Computed values

Task: estimate the GGA-PBEsol result for Al₃Sr₂ (#43).
Answer: softest optical mode frequency at q = 0 (negative if unstable) 62.89 cm⁻¹, λe-ph 0.654 and electronic MFP λe (T = 300 K) 2.669 nm

Task: estimate the GGA-PBEsol result for ordered Ta₁.₅Nb₀.₅Co (#42).
Answer: softest optical mode frequency at q = 0 (negative if unstable) 102.9 cm⁻¹

Q: What does MACE-MPA-0 (machine-learned potential) give for Zr3Sc3Ru2Au4 (I4/mmm)?
A: The softest optical mode frequency at q = 0 (negative if unstable) is 43.14 cm⁻¹.

Task: estimate the r2SCAN+D3(BJ) result for Sn₃Ti₂S₇Se₃ (#156) (ε_[112̄0] = -0.75%, uniaxial) (remark: doubtful).
Answer: softest optical mode frequency at q = 0 (negative if unstable) 14.85 cm⁻¹

Q: What does GGA-PBEsol give for AuTiZr (#107)?
A: The softest optical mode frequency at q = 0 (negative if unstable) is 111.4 cm⁻¹, the basal-plane ρe-ph at 300 K is 26.57 μΩ-cm, the phonon-limited resistivity along the c axis at 300 K is 24.32 μΩ-cm, the λe-ph is 0.243 and the electronic MFP λe (T = 300 K) is 8.100 nm.

Task: estimate the r2SCAN+D3(BJ) result for Tl3Ga3SeS2Te3 (P1).
Answer: softest optical mode frequency at q = 0 (negative if unstable) 28.78 cm⁻¹

Q: What does PET-MAD-S 1.6 (machine-learned potential) give for In₃PSb₂ (#156) (remark: metallic, and in good metals electrons carry most of the heat; the lattice part leaves out scattering by electrons, so may be too high)?
A: The softest optical mode frequency at q = 0 (negative if unstable) is 33.21 cm⁻¹, the average lattice thermal conductivity at 300 K is 9.898 W/m·K, the lattice thermal conductivity κ⊥ (normal to c) at 300 K is 10.20 W/m·K, the phonon thermal conductivity along the c-axis at 300 K is 9.302 W/m·K and the κl,avg (300 K, no isotope scattering) is 9.937 W/m·K.

Q: What does GGA-PBEsol give for Pb₃Ru₅ (#65)?
A: The softest optical mode frequency at q = 0 (negative if unstable) is 37.98 cm⁻¹.

Q: What does SevenNet-0+D3(BJ) (machine-learned potential) give for half-Heusler PdZrGe?
A: The softest optical mode frequency at q = 0 (negative if unstable) is 168.7 cm⁻¹.

Q: What does PET-MAD-S 1.6+D3(BJ) (machine-learned potential) give for TlGaSSe (P63mc) (+3.6% biaxial strain in the (0001) plane, other dimensions held)?
A: The softest optical mode frequency at q = 0 (negative if unstable) is 16.05 cm⁻¹.

Task: estimate the r²SCAN result for InLa₂Ge (#123).
Answer: softest optical mode frequency at q = 0 (negative if unstable) 58.91 cm⁻¹

Task: estimate the GGA-PBEsol result for CaFr₂Te₂ (#72).
Answer: softest optical mode frequency at q = 0 (negative if unstable) 26.26 cm⁻¹, relative permittivity εr (electronic contribution, averaged over directions) 4.291 and orientationally averaged refractive index in the long-wavelength limit 2.071

Q: What does LDA give for Y2Se3 (P-3m1)?
A: The softest optical mode frequency at q = 0 (negative if unstable) is 78.96 cm⁻¹, the relative permittivity εr (electronic contribution, averaged over directions) is 9.266 and the orientationally averaged refractive index in the long-wavelength limit is 3.044.

Q: What does GGA-PBEsol give for Ag2HgSiO4 (Pmn21)?
A: The softest optical mode frequency at q = 0 (negative if unstable) is -35.09 cm⁻¹.

Task: estimate the GGA-PBEsol result for GaZr₂Sb₃ (#115) (strained +1.2% in shear between [100] and [001]).
Answer: softest optical mode frequency at q = 0 (negative if unstable) 86.58 cm⁻¹

Task: estimate the MACE-MPA-0 (machine-learned potential) result for AgLaMg₄ (#123).
Answer: softest optical mode frequency at q = 0 (negative if unstable) 56.82 cm⁻¹

Task: estimate the HSE03 result for L10 FeNi (under biaxial strain of +1.5% in the (110) plane, other dimensions fixed).
Answer: softest optical mode frequency at q = 0 (negative if unstable) 196.7 cm⁻¹

Q: What does HISS give for orthorhombic cesium lead bromide?
A: The softest optical mode frequency at q = 0 (negative if unstable) is 17.84 cm⁻¹.

Q: What does PET-MAD-S 1.6 (machine-learned potential) give for TiHf₂In (#123)?
A: The softest optical mode frequency at q = 0 (negative if unstable) is 83.92 cm⁻¹.

Task: estimate the vdW-DF-cx result for SnPb₂SrO (#123) (constrained to the Ba₂SrSnO lattice).
Answer: softest optical mode frequency at q = 0 (negative if unstable) -136.0 cm⁻¹

Q: What does HISS give for Z-phase TaCrN (P4/nmm) (+1% biaxial strain in the (100) plane)?
A: The softest optical mode frequency at q = 0 (negative if unstable) is 116.2 cm⁻¹.

Task: estimate the LDA result for CuScSe2 (Pmm2) (at 0.5 GPa).
Answer: softest optical mode frequency at q = 0 (negative if unstable) 118.9 cm⁻¹

Task: estimate the LDA result for dinickel germanide (#194) (under biaxial strain of +2% in the (0001) plane, other dimensions fixed).
Answer: softest optical mode frequency at q = 0 (negative if unstable) 81.40 cm⁻¹

Q: What does GGA-PBEsol give for Zr3N2S (P63/mmc)?
A: The softest optical mode frequency at q = 0 (negative if unstable) is 84.97 cm⁻¹, the basal-plane ρe-ph at 300 K is 35.37 μΩ-cm, the phonon-limited resistivity along the c axis at 300 K is 31.30 μΩ-cm, the λe-ph is 0.350 and the electronic MFP λe (T = 300 K) is 7.067 nm.